DFT results

Task: estimate the r²SCAN result for a (01-12)-oriented delafossite ScAgO2 surface (top layer O, then AgSc).
Answer: calculated Eg(surface) 2.38 eV

Task: estimate the r2SCAN+U result for a (111)-oriented MnNaK2O4 surface in No. 70 (top layer O, then K and MnO).
Answer: calculated Eg(surface) 1.82 eV

Q: What does r2SCAN+rVV10 give for the (111) surface of RbHgSbSe3 in P21/c (ending in RbHgSe over Se)?
A: The calculated Eg(surface) is 1.31 eV.

Q: What does r2SCAN+rVV10 give for the (210) surface of rock-salt PbSe in Fm-3m (ending in PbSe over PbSe)?
A: The calculated Eg(surface) is 0.57 eV.

Task: estimate the r²SCAN result for a (110)-oriented spinel Sc2ZnS4 surface (top layer a half-occupied layer of ScS2, then ZnScS2).
Answer: calculated Eg(surface) 0.72 eV

Q: What does r²SCAN give for a (100)-oriented RbNTeO3F4 surface in No. 2 (top layer O, then O, a half-occupied layer of N2F4 and Rb)?
A: The calculated Eg(surface) is 3.85 eV.

Q: What does r2SCAN+rVV10 give for a (10-2)-oriented LaAs2 surface in No. 14 (top layer As, then LaAs)?
A: The calculated Eg(surface) is 0.29 eV.

Q: What does r2SCAN+U give for a (01-12)-oriented Cr2O3 surface in No. 167 (top layer O, then Cr)?
A: The calculated Eg(surface) is 2.02 eV.

Task: estimate the r²SCAN result for a (100)-oriented CaB3O6H surface in No. 33 (top layer O, then H).
Answer: calculated Eg(surface) 5.33 eV

Q: What does r²SCAN give for a (11-1)-oriented PdZnF5 surface in No. 15 (top layer Zn, then 2 F)?
A: The calculated Eg(surface) is 0.61 eV.

Task: estimate the r²SCAN result for a (101)-oriented CuLa3O2S3 surface in No. 62 (top layer S, then La and S).
Answer: calculated Eg(surface) 1.23 eV

Q: What does r²SCAN give for a (11-1)-oriented YOF surface in No. 14 (top layer F, then O)?
A: The calculated Eg(surface) is 5.08 eV.